Calculated properties

DFT-PBEsol gives Hf2NbGe [P4/mmm] (remark: without LO-TO splitting) a highest Γ-point phonon frequency of 197 cm⁻¹.